Computed values

DFT (r2SCAN) gives hexagonal lanthanum trialuminide (LaAl3) (space group P63/mmc, no. 194) a ΔH_f of -0.43 eV atom⁻¹.

DFT (r2SCAN) predicts that tetragonal ThPtSi (space group I41md, no. 109) has a ΔH_f of -1.26 eV atom⁻¹.